Computed values

With rev-vdW-DF2, we obtain for the reaction Ru(s) + SiH4(g) → RuSi(s) + 2 H2(g) (remark: not checked against measurements) an E_elec(products) − E_elec(reactants) of -1.39 eV, a Gibbs reaction energy at 200 °C, all gases at 1 bar each of -1.91 eV, a Gibbs reaction energy at 300 °C, all gases at 1 bar each of -2.01 eV and a Gibbs reaction energy at 400 °C, all gases at 1 bar each of -2.11 eV.

Calculations on vacancy-mediated copper diffusion in hexagonal MoC [P-6m2] (on C's site, paired with a vacancy of C) with PBEsol on r2SCAN geometries (remark: the same calculation in r2SCAN missed its lab check) yield a diffusion activation energy at constant vacancy concentration of 1.53 eV.

With r2SCAN+rVV10, we obtain for TiCl4 adsorbed on bare W(110) surface (1.13 nm² cell) a shortest adsorbate–surface Ti–W distance (Ti of the adsorbate, W of the surface) of 2.70 Å, a shortest adsorbate–surface Cl–W distance (Cl of the adsorbate, W of the surface) of 2.50 Å, a maximum Ti-Cl bond elongation upon adsorption of 11 % and a net Bader charge of the adsorbed molecule of -1.04 e.

With r2SCAN+rVV10, we obtain for SiH3(NEt2) adsorbed on bare Ge(100), with buckled dimers (p(2×2)) (coverage 0.78 per nm², intact) a net Bader charge of the adsorbate of 0.05 e and a ΔE_vac on adsorption of -0.99 eV.

With r2SCAN with HSE06 band edges, we obtain for interstitial As in alpha-Al2O3 [R-3c] (remark: a lower state may be missing; the guest may have taken a host atom's site) a ZPL position for hole capture by a center of charge -3 of 5.69 eV, a structural relaxation energy after a defect of charge -3 captures a hole of 1.07 eV, a mean phonon energy E_ph for capture of a hole by the -3 charge state of 81 meV, a lower-bound Huang-Rhys factor for capture of a hole by the defect with charge -3 of 13.3, a crossing-point barrier for nonradiative multiphonon hole capture by the center in charge state -3 of 4.97 eV and a luminescence band width at 300 K for capture of a hole by the defect with charge -3 of 0.72 eV.

With rev-vdW-DF2, we obtain for CF(ads) on clean Rh(111) (coverage 1.01 per nm², intact) a shortest bond length between an C atom of the adsorbate and an Rh atom of the surface of 1.98 Å.

With PBE0-D3(BJ)//ωB97X-D3(BJ), we obtain for the gas-phase silylation TiF4 + SiH4 → Ti(SiH3)F3 + HF (remark: not checked against measurements) an activation enthalpy ΔH‡ at 298 K for the singlet pathway from isolated reactants of 190.7 kJ/mol.

With rev-vdW-DF2 on r2SCAN+rVV10 geometries, we obtain for one triplet O2 molecule in amorphous SiOCN with 11% H (modelled as Si40O40N18C10H14) (at one cell's lowest site, centred 2.95 Å from the nearest atom of the undisturbed glass, closest contact O to H 2.54 Å) (remark: not checked against measurements; the glass is a bond-switching model; the search can miss sites where the gas takes an electron or reacts) a binding energy of the dissolved species in the host (free gas as zero, negative if bound) of -0.28 eV.

Calculations on a Si atom (bonded to 1 O at 1.62 Å and 3 Si at 2.38 to 2.45 Å; 0.4 Å into the Si from the interface) in a stack of HfSiO4/Si(001) stack with HSE (remark: one small model of the interface) yield a ground-state intrinsic atomic orbital (IAO) charge on the silicon atom of 0.64 e.

Calculations on a Ga vacancy with added H near the interface of amorphous SiO2 on amorphous InGaZnO4 (model 2) (2.4 Å into the amorphous InGaZnO4 from interface 1) with r²SCAN (remark: one site in one model; the defect moves or rebonds away from this site; includes a wider rearrangement of the stack; not checked against measurements) yield a binding energy (positive if bound) relative to interstitial H 5.0 Å into the amorphous InGaZnO4, Fermi level at the CBM of amorphous InGaZnO4 of 1.07 eV.

Calculations on a Ga atom (bonded to 4 O at 1.86 to 1.90 Å) (the lower in coupling of 2 such) in Ga2O3 in the amorphous state (defect-free, quenched sample 3) with LAK on r2SCAN geometries (remark: such values missed their lab check; a learned potential made the glass; the sign means little, as η is near 1) yield a nuclear quadrupole coupling constant C_Q of ⁷¹Ga of -16.9 MHz.

With optB88-vdW//rev-vdW-DF2, we obtain for the reaction RhCl(PF3)2* + AlCl3* → Rh(PF3)2* + AlCl4* on the Al/Rh-terminated RhAl(110) surface (remark: this method puts whole depositions too far uphill) a ΔE_rxn (species adsorbed separately) of -0.52 eV.

With r2SCAN-D4//ωB97X-D3(BJ), we obtain for the gas-phase dissociative ionization e⁻ + HCNH → HCN + H⁺ + 2 e⁻ (parent molecule: iminomethyl radical) (remark: not checked against measurements) a 0 K thermochemical threshold energy of 14.62 eV.

With LC-ωPBE-D3(BJ)/SMD//B3LYP-D4, we obtain for H3PO4-assisted water attack on Si(SiH3)3–Cl (molecular model of halogen-etched silicon) with Si–Cl bond rupture in aqueous solution (3 further explicit waters, etchant at 1 mol/L, associative path) (remark: this method missed its lab check) a G_rel of the reactant complex (RC) at 25 °C, with the infinitely separated reactants set to zero of 31.0 kJ/mol, a G(TS1) − G(separated reactants) for Si–O formation at 25 °C of 39.8 kJ/mol, a relative Gibbs energy of the intermediate adduct (25 °C, separated reactants taken as zero) of 37.7 kJ/mol, a Gibbs energy of the Si–Cl cleavage/H-transfer transition state TS2 at 25 °C relative to the reactants at infinite separation of 34.6 kJ/mol and a free energy of the product complex with respect to the isolated reactants at 25 °C of 4.1 kJ/mol.

With CCSD(T)//ωB97X-D3(BJ), we obtain for the gas-phase dissociative ionization e⁻ + MnBr3 → MnBr2 + Br⁺ + 2 e⁻ (remark: not checked against measurements) a 0 K thermochemical threshold energy of 12.64 eV.

With B2GP-PLYP-D3(BJ)//ωB97X-D3(BJ), we obtain for the gas-phase dissociation GaMe(OMe)2 → Ga(OMe)2 + CH3 (remark: not checked against measurements) a ΔE_diss(0 K) of 3.20 eV.